{"compound": "Sr3Co(CN)3", "space_group": "P63/m", "method": "GW (G₀W₀@r²SCAN)", "calculated band gap [eV]": 2.08}
{"compound": "BaMgBe2(BO3)2F2", "space_group": "No. 165", "method": "DFT (r2SCAN)", "ΔE(VB1–VB2) [eV]": 0.00}
{"compound": "Zr4C3N", "space_group": "No. 221", "method": "DFT (r2SCAN)", "wavelength of the reflectance dip [nm]": 550, "reflectivity at the bottom of the spectral dip [%]": 34}
{"compound": "copper nickel fluoride CuNi2F6", "space_group": "No. 136", "method": "r²SCAN+U", "Cu–F nearest-neighbor distance [angstrom]": 1.93, "Ni–F nearest-neighbor distance [angstrom]": 1.97}
{"compound": "CaICl", "space_group": "No. 62", "method": "r²SCAN+rVV10", "Ca–Cl nearest-neighbor distance [angstrom]": 2.73, "Ca–I nearest-neighbor distance [angstrom]": 3.12}
{"compound": "calcium nickel rhodium germanide Ca2NiRhGe4", "space_group": "No. 38", "method": "DFT (r2SCAN)", "plasma frequency [eV]": 4.66, "root mean square (RMS) electron velocity on the Fermi surface [×10⁵ m/s]": 6.45, "ρ_0 × λ [×10⁻¹⁶ Ω m²]": 15.1, "lowest Drude plasma frequency [eV]": 3.93, "maximum Drude plasma frequency [eV]": 5.13, "electrical resistivity times electron mean free path (ρ·λ) for transport along the best axis [×10⁻¹⁶ Ω m²]": 13.3}
{"compound": "iron cobalt gallium silicide Fe4Co8Ga3Si", "space_group": "No. 166", "method": "DFT (r2SCAN)", "Fe 3d orbital occupancy per atom": 6.6, "occupied Fe 3d band centre relative to E_F [eV]": -3.31, "Co 3d orbital occupancy per atom": 7.9, "occupied Co 3d band centre relative to E_F [eV]": -2.21, "Ga 4s orbital occupancy per atom": 1.3, "occupied Ga 4s band centre relative to E_F [eV]": -7.85}
{"compound": "intermetallic RhIr3", "space_group": "No. 139", "method": "DFT (r2SCAN)", "electric field gradient V_zz at Rh [×10²¹ V/m²]": -0.14, "rhodium electric field gradient (EFG) asymmetry parameter": 0.00}
{"compound": "iron zinc antimonide FeZnSb2", "space_group": "No. 164", "method": "DFT (r2SCAN)", "average QTAIM charge of Fe [e]": 0.20, "average QTAIM charge of Zn [e]": 0.23, "average QTAIM charge of Sb [e]": -0.22}
{"compound": "titanium niobium tin carbide TiNbSnC", "space_group": "No. 186", "method": "DFT (r2SCAN)", "Ti 3d orbital occupancy per atom": 2.9, "occupied Ti 3d band centre relative to E_F [eV]": -2.71, "Nb 4d orbital occupancy per atom": 4.2, "occupied Nb 4d band centre relative to E_F [eV]": -3.20, "Sn 5s orbital occupancy per atom": 1.4, "occupied Sn 5s band centre relative to E_F [eV]": -7.99}
{"compound": "MnPdS2", "space_group": "R-3m", "method": "DFT (r2SCAN)", "elastic modulus c11 [GPa]": 92.4, "elastic modulus c12 [GPa]": 26.7, "elastic modulus c13 [GPa]": 46.3, "elastic modulus c33 [GPa]": 301, "elastic modulus c44 [GPa]": 13.3, "elastic modulus c14 [GPa]": 2.1}
{"compound": "intermetallic ZrRh2Ir", "space_group": "No. 123", "method": "DFT (r2SCAN)", "interband part of Im ε(ω) at a photon energy of 3 eV": 21, "interband part of Im ε(ω) at a photon energy of 5 eV": 11}
{"compound": "C13H14Cl2CoN2", "space_group": "P21/m", "method": "r²SCAN+rVV10", "electron effective mass m_n* (density of states) [m0]": 6.4, "effective DOS N_c (T = 300 K) [cm^-3]": 4e+20, "CB1–CB2 separation within the CBM spin channel [eV]": 0.15, "hole density-of-states effective mass [m0]": 19, "300 K effective density of valence-band states N_V [cm^-3]": 2.1e+21, "separation of the two highest valence bands in the VBM spin channel [eV]": 0.16}
{"compound": "AgAuS2", "space_group": "P21/c", "method": "DFT (r2SCAN)", "Ag 4d orbital occupancy per atom": 9.8, "DOS-weighted average of E − E_VBM over occupied Ag 4d states [eV]": -3.50, "Au 5d orbital occupancy per atom": 9.1, "DOS-weighted average of E − E_VBM over occupied Au 5d states [eV]": -4.93, "S 3p orbital occupancy per atom": 4.6, "DOS-weighted average of E − E_VBM over occupied S 3p states [eV]": -3.55}
{"compound": "magnesium nickel oxide Mg3Ni5O8", "space_group": "No. 166", "method": "r²SCAN+U", "magnetization M [μ_B/atom]": 0.38}
{"compound": "intermetallic Ti3Fe8In", "space_group": "No. 160", "method": "DFT (r2SCAN)", "remark": "metallic, and in good metals electrons carry most of the heat", "B/G": 1.63, "speed of sound (longitudinal) [km s⁻¹]": 5.93, "transverse wave speed c_T [km s⁻¹]": 3.44, "average sound velocity [km s⁻¹]": 3.82, "Debye temperature [K]": 477, "amorphous limit of the lattice thermal conductivity [W/(m K)]": 1.3}
{"compound": "potassium strontium magnesium bromide K2SrMgBr6", "space_group": "No. 14", "method": "r²SCAN+rVV10", "electron effective mass along b [m0]": 0.33, "m_e* (26° from a*) [m0]": 0.35, "effective mass of electrons at an angle of 7° to [10−1] [m0]": 0.36}
{"compound": "ScFeRu", "space_group": "Imma", "method": "DFT (r2SCAN)", "spectral width of the hyperbolic regime [eV]": 0.00, "mean ε2 over 800–2500 nm (interband only, no Drude term)": 48}
{"compound": "intermetallic La6RuAg2", "space_group": "No. 14", "method": "DFT (r2SCAN)", "La 5d projected DOS at the Fermi level (states/eV per La atom)": 0.99, "La 4f projected DOS at the Fermi level (states/eV per La atom)": 0.10, "Ru 4d projected DOS at the Fermi level (states/eV per Ru atom)": 0.32, "Ag 4d projected DOS at the Fermi level (states/eV per Ag atom)": 0.050}
{"compound": "intermetallic Co5Ni", "space_group": "No. 189", "method": "DFT (r2SCAN)", "L*": 87, "CIELAB a*": -2, "CIE b*": 0.00, "C*_ab": 2}
{"compound": "Ba6Zn2Ga", "space_group": "Fmmm", "method": "r²SCAN+rVV10", "magnitude of the Ga quadrupole coupling constant [MHz]": 0.363, "highest-frequency Ga NQR line [MHz]": 0.185}
{"compound": "intermetallic Co2ZnAl", "space_group": "No. 123", "method": "DFT (r2SCAN)", "magnitude of the Zn quadrupole coupling constant [MHz]": 2.02, "highest-frequency Zn NQR line [MHz]": 0.554, "electric field gradient V_zz at Al [×10²¹ V/m²]": 0.24, "aluminum electric field gradient (EFG) asymmetry parameter": 0.39, "magnitude of the Al quadrupole coupling constant [MHz]": 0.840, "highest-frequency Al NQR line [MHz]": 0.245}
{"compound": "magnesium cobalt boride MgCo2B6", "space_group": "No. 71", "method": "DFT (r2SCAN)", "reflectivity at 450 nm [%]": 38, "reflectivity at 550 nm [%]": 45, "reflectivity at 633 nm [%]": 53, "reflectivity at 650 nm [%]": 54}
{"compound": "Ga2GeTe", "space_group": "No. 122", "method": "r²SCAN+rVV10", "average QTAIM atomic volume of Ga [Å³]": 19.7, "average QTAIM atomic volume of Ge [Å³]": 26.6, "average QTAIM atomic volume of Te [Å³]": 38.6}